DFT results

According to PBE+D3(BJ), a sheet of bismoclite (bismuth oxychloride) (2 layers) has a mean distance to the nearest neighbour of 2.572 Å, a height between the outermost atoms of 12.77 Å and a mean spacing of the layers of 7.442 Å.

According to LDA, In₃Lu(1 1 1) (space group Pm3̄m) (5.2 Å film) has a mean distance to the nearest neighbour of 2.976 Å, a distance between the film's outermost nuclei of 2.828 Å and a shortest distance between two atoms of 2.965 Å.

According to PBE, the (0 1 0) surface of modderite (cobalt arsenide) (5.2 Å film) has a mean distance to the nearest neighbour of 2.270 Å, a distance between the film's outermost nuclei of 3.595 Å and a shortest distance between two atoms of 2.247 Å.

According to PBE, fcc iridium(1 1 1) (8.9 Å film) has a mean distance to the nearest neighbour of 2.704 Å, a distance between the film's outermost nuclei of 6.596 Å and a shortest distance between two atoms of 2.704 Å.

At the PBE level, PtSi₂Ti(1 0 0) (space group Pmn2₁) (7.1 Å film) shows a mean distance to the nearest neighbour of 2.427 Å, a distance between the film's outermost nuclei of 5.621 Å and a shortest distance between two atoms of 2.372 Å.

At the LDA level, the (112̄0) surface of akimotoite (magnesium metasilicate) (9.4 Å film) shows a mean distance to the nearest neighbour of 1.767 Å, a distance between the film's outermost nuclei of 8.997 Å and a shortest distance between two atoms of 1.609 Å.

According to PBE, CuTa(112̄0) (space group R3̄m) (5.6 Å film) has a mean distance to the nearest neighbour of 2.592 Å, a distance between the film's outermost nuclei of 3.900 Å and a shortest distance between two atoms of 2.540 Å.

At the PBEsol level, Fe₃Sn(0001) (space group P6₃/mmc) (8.5 Å film) shows a mean distance to the nearest neighbour of 2.508 Å, a distance between the film's outermost nuclei of 6.983 Å and a shortest distance between two atoms of 2.446 Å.

According to PBEsol, ordered BiSbSe₀.₅Te₂.₅(0 1 0) (space group Cm) (8.6 Å film) has a mean distance to the nearest neighbour of 2.813 Å, a distance between the film's outermost nuclei of 6.851 Å and a shortest distance between two atoms of 2.630 Å.

According to PBEsol, CoHfNiSi₂(1 0 0) (space group I4̄m2) (5.5 Å film) has a mean distance to the nearest neighbour of 2.309 Å, a distance between the film's outermost nuclei of 4.149 Å and a shortest distance between two atoms of 2.162 Å.

At the PBE level, CNTi₂(1 1 0) (space group P4/mmm) (4.3 Å film) shows a mean distance to the nearest neighbour of 2.077 Å, a distance between the film's outermost nuclei of 2.234 Å and a shortest distance between two atoms of 2.043 Å.

At the PBE level, Bi₂NiPd(112̄0) (space group P3̄m1) (6.4 Å film) shows a mean distance to the nearest neighbour of 2.702 Å, a distance between the film's outermost nuclei of 4.259 Å and a shortest distance between two atoms of 2.626 Å.

At the PBE+D3(BJ) level, a sheet of Se₄SnTi (space group P2/m) (1 layer) shows a mean distance to the nearest neighbour of 2.600 Å, a height between the outermost atoms of 3.178 Å, a lattice constant a of 3.594 Å and a lattice constant b of 6.551 Å.

According to PBEsol, Cu₃Mg(112̄0) (space group R3̄m) (6.8 Å film) has a mean distance to the nearest neighbour of 2.477 Å, a distance between the film's outermost nuclei of 6.429 Å and a shortest distance between two atoms of 2.386 Å.

At the PBE level, wurtzite cadmium telluride(112̄0) (9.3 Å film) shows a mean distance to the nearest neighbour of 2.808 Å, a distance between the film's outermost nuclei of 7.420 Å and a shortest distance between two atoms of 2.787 Å.

According to PBEsol, a (110) film of PbSnTe₂ (about 10 Å thick ({100} on the underlying cubic axes), with Zn for the outermost Sn) has a mean distance to the nearest neighbour of 3.026 Å, a height between the outermost atoms of 6.373 Å and a distance from a replaced site to the nearest atom of the rest of the film of 2.740 Å.

According to PBEsol, AsGa₃P₂(112̄0) (space group P3m1) (5.8 Å film) has a mean distance to the nearest neighbour of 2.356 Å, a distance between the film's outermost nuclei of 4.536 Å and a shortest distance between two atoms of 2.320 Å.

At the PBE level, PdSeTe(0 1 0) (space group P2₁/c) (9.6 Å film) shows a mean distance to the nearest neighbour of 2.597 Å, a distance between the film's outermost nuclei of 8.215 Å and a shortest distance between two atoms of 2.399 Å.

According to LDA, ordered Ga₀.₅Al₀.₅N(112̄0) (space group P3m1) (9.4 Å film) has a mean distance to the nearest neighbour of 1.852 Å, a distance between the film's outermost nuclei of 7.897 Å and a shortest distance between two atoms of 1.785 Å.

At the LDA level, the (0 0 1) surface of copper diselenide (CuSe₂) (space group Pa3̄) (12.0 Å film) shows a mean distance to the nearest neighbour of 2.389 Å, a distance between the film's outermost nuclei of 10.32 Å and a shortest distance between two atoms of 2.348 Å.

According to PBEsol, the (10-10) surface of Sn3STe2 (space group P-3m1) (7.5 Å film) has a mean distance to the nearest neighbour of 2.800 Å, a distance between the film's outermost nuclei of 7.244 Å and a shortest distance between two atoms of 2.674 Å.

According to PBEsol, the (001) surface of Au (space group Fm-3m) (8.2 Å film) has a mean distance to the nearest neighbour of 2.858 Å, a distance between the film's outermost nuclei of 6.043 Å and a shortest distance between two atoms of 2.858 Å.

According to PBE, the (100) surface of Pd2GeSi (space group Pmn21) (5.2 Å film) has a mean distance to the nearest neighbour of 2.439 Å, a distance between the film's outermost nuclei of 3.356 Å and a shortest distance between two atoms of 2.392 Å.

At the r2SCAN level, the (10-10) surface of AlInO3 (space group P63/mmc) (8.5 Å film) shows a mean distance to the nearest neighbour of 1.902 Å, a distance between the film's outermost nuclei of 7.652 Å and a shortest distance between two atoms of 1.748 Å.